Formula, Symmetry, Case, Theory, Remark, Result
orthorhombic Si2CN4 (silicon carbodiimide nitride), Aea2, substitutional Au on the Si site, DD-RSH-CAM, this charge state isn't settled, "distance from the Au atom to its nearest neighbour, C (charge +1) 1.92 Å; displacement of the Au atom from the lattice site (charge +1) 1.34 Å; distance from the Au atom to its nearest neighbour, N (charge -1) 1.99 Å; displacement of the Au atom from the lattice site (charge -1) 0.56 Å; distance from the Au atom to its nearest neighbour, N (charge -2) 2.02 Å; displacement of the Au atom from the lattice site (charge -2) 0.70 Å"
a shorted capacitor of polar (Pca21) Hf0.5Zr0.5O2 (111) between Ir(111) electrodes, -, "6 cation planes thick, ordered alloy, fcc Ir strained to fit the film, abrupt single-domain model, polarization counted from cubic fluorite, with 1/2 N added for each outermost cation at its top interface, polarized away from the top interface, at the interface that the polarization points toward", r2SCAN+rVV10, not checked against measurements, areal density of contacts from the film's Hf to the electrode's Ir 13.3 per nm²; shortest length of contacts from the film's Hf to the electrode's Ir 2.95 Å; mean length of contacts from the film's Hf to the electrode's Ir 3.30 Å
cubic WN (tungsten mononitride), Pm-3m, "S at an interstitial site, minimum-energy configuration, S_N plus kicked-out N, S coordination 4 W + 8 N, off-lattice host N, S2(g) as the S reservoir", r2SCAN+rVV10 on rescaled r2SCAN geometries, "not checked against measurements; the lowest interstitial has a host atom off its site, which may take a high barrier to reach; in the undisturbed crystal it would dissolve less, bind to vacancies more strongly and perhaps move faster", solution energy (without zero-point energy) 2.03 eV; solution energy (with zero-point energy from r2SCAN) 2.08 eV
HfZrO4, Pc, "Ga on Hf's site next to Ta on Hf's site, polar orthorhombic phase, Hf and Zr in alternate (001) planes, charge -2", r²SCAN, -, Bader charge of Hf (one atom 4.2 Å from the defect's centre) 2.64 e; Bader charge of Zr (one atom 4.8 Å from the defect's centre) 2.65 e; Bader charge of Zr (one atom 5.1 Å from the defect's centre) 2.66 e; Bader charge of O (one atom 5.9 Å from the defect's centre) -1.32 e
β-Si3N4(0001) with 6.0 NH2 and 6.0 NH per nm², -, "N atom (in Cl5H5HfN3Si2; bonded to 2 H and Hf; accepting an H bond from N) of the adsorbed product of the step Hf-N-H* + Si2Cl6 → Hf-N-Si(SiCl3)Cl2* + HCl (earlier: HfCl4 binds at N-H and loses Cl as HCl, then NH3 replaces the grafted group's Cl with NH2, releasing HCl (three times); SiCl3 = trichlorosilyl), coverage 0.67 per nm²", r2SCAN on r2SCAN+rVV10 geometries, the product may have lower forms, "Bader charge of N (ground state) -1.39 e; Bader charge of N (with the core hole, counting its charge) -1.24 e; adsorbate's gain of Bader electrons with the core hole (which overstates the charge transfer) 0.19"
amorphous InGaZnO_x (In/Ga/Zn molar ratio 1/3/6), -, "In atom (bonded to 5 O; 2.45 Å from the defect) at an O vacancy (charge +2; the missing O was bonded to 1 In and 3 Zn; nearest metals Zn at 2.0 Å, Zn at 2.0 Å, In at 2.4 Å, Zn at 2.5 Å and Zn at 2.9 Å)", r²SCAN, "not checked against measurements; a learned potential made the glass; without the cell's charged background, about 0.2 eV higher per unit of positive charge; with the core hole its sign may differ", initial-state In 1s binding-energy shift (relative to its element's mean in the defect-free film) 0.41 eV; initial-state In 1s binding-energy shift (relative to the same atom without the defect) 0.38 eV
reconstructed bare monoclinic HfO2(001) with O then replaced by 2 Br at 0.9 per nm², -, "recoil ejection of HfBr from the surface, kick along the outward normal to the group HfBr as a whole with ligands that it shared with its neighbours, which has 4 Hf-O and 1 Hf-Br bonds to the surface and whose Hf lies 1.93 Å below the highest atom, 1.06 nm² cell at 0 K, one trajectory after a recoil of 22.05 eV", r2SCAN molecular dynamics, -, gain in potential energy (at 14.1 fs) 1.66 eV; gain in potential energy (at 27.67 fs) 3.49 eV; gain in potential energy (at 41.62 fs) 5.41 eV; gain in potential energy (at 58.37 fs) 7.97 eV; gain in potential energy (at 74.09 fs) 9.63 eV; gain in potential energy (at 94.82 fs) 10.88 eV
lone Pt atom adsorbed on Rh(111) with both in-plane lattice constants expanded by 1.5%, -, -, transition-state theory on RPBE with PBEsol's prefactor, not checked against measurements, rate per path of hopping in the easiest direction (25 °C) 2.4e+09 s⁻¹; rate per path of hopping in the easiest direction (100 °C) 8.5e+09 s⁻¹; rate per path of hopping in the easiest direction (250 °C) 3.7e+10 s⁻¹
wurtzite Al0.67Sc0.33N(0001) capacitor with short-circuited Pt(111) electrodes, -, "8 cation planes thick, ordered alloy with zigzag chains of the rarer cation, fcc Pt strained to fit the film, single domain, with 1/3 O added for each outermost cation at its top interface, polarized toward the top interface", RPBE on r2SCAN+rVV10 geometries, not checked against measurements; an interface reacted, out-of-plane electric field in the film (negative if it opposes the polarization) -3.7 MV/cm
oxygen vacancy with incorporated nitrogen near the interface between amorphous HfO2 and the amorphous InGa3Zn2O8 beneath it, -, "depth in a-HfO2 = 5.8 Å, relative to interface 1", TASK, one site in one model; shallow levels aren't counted; the defect moves or rebonds away from this site; includes a wider rearrangement of the stack; a more oxidized form may be more stable, stable charge with the Fermi level at the VBM of amorphous InGa3Zn2O8 5 e
Ir(acac)(CO)2* → Ir(CO)2* + acac* step on iridium (111) precovered with 15.5 Zn per nm², -, "1.61 nm² cell, acac: acetylacetonate", RPBE//rev-vdW-DF2, DFT didn't follow the whole path; it binds differently on the clean surface, "energy of the transition state less that on the clean surface, both relative to the gas 1.54 eV"
"freestanding (0001)-oriented film of wurtzite AlN (P63mc, 7 cation layers thick)", -, "2×2 supercell, 3 OH⁻ added on the face P points toward and 3 H⁺ on the opposite face, 1 substitutional Sc_Al per 33 Å² in the middle layers", r2SCAN+rVV10, not checked against measurements; sensitive to the arrangement of H; its sign can depend on which middle layer the dopants took, change on doping in the vacuum-level step (polarization's positive face minus polarization's negative face) -0.07 eV